DFT results

At the RPBE level, Hg1 Li4 Na2 Pb1 in P4/mmm, No. 123 (remark: doubtful: it includes the strain energy of another functional's geometry) shows a mixing energy relative to Li2NaPb and Li2NaHg in the Fm-3m structure of 5.600 meV/atom.